the (0 1 1) HfFeAl surface [Cmcm] was studied in r2SCAN meta-GGA, where its work function φ equals 3.82 eV.
Within r2SCAN+rVV10, Sc<sub>4</sub>InTe<sub>6</sub> [Cmcm] is found to have an average volume per atom of 28.4 Å³/atom.
Within r2SCAN+rVV10, the (1 0 0) raspite-type PbWO<sub>4</sub> surface is found to have a surface formation energy of 0.44 J/m².
Within r2SCAN+U, a neutral V vacancy in TiV2O4 [Fd-3m] is found to have a vacancy-induced Δμ<sub>tot</sub> of 1 Bohr magnetons.
Within TDDFT on the F centre (PBE0, in an embedded cluster), Rb<sub>6</sub>OBr<sub>4</sub> [R-3c] is found to have a band-averaged optical absorption energy of the F centre calculated with TD-DFT of 1.95 eV, a TDDFT transition energy of the lowest F-center sub-band of 1.77 eV and an energy splitting ΔE of the F center's optical absorption band in TDDFT of 0.40 eV.
Cu3Au-type CrPt<sub>3</sub> was studied in r2SCAN meta-GGA, where its calculated band gap equals 0.00 eV.
Within the study of doping limits (r2SCAN, against HSE06's band edges), Ga<sub>4</sub>SnC<sub>4</sub> [P6<sub>3</sub>mc] is found to have an upper limit of the Fermi level under n-type doping, measured down from the CBM of 1.64 eV and an E<sub>pin</sub>(p-type) − E<sub>VBM</sub> of -0.13 eV.
Within HSE06 hybrid DFT, Pb<sub>8</sub>Ti<sub>7</sub>ReO<sub>24</sub> [Pm-3m] is found to have an average volume per atom of 12.2 Å³/atom.